At the RPBE level, the CsCl-type RuAl Σ3 (112)[1-10] symmetric tilt boundary with Zn replacing Ru (solute coverage 1.15 atoms/nm²) (remark: not checked against measurements) shows a segregation energy from the same sort of site in bulk RuAl (negative if bound) (most stable site) of -0.34 eV.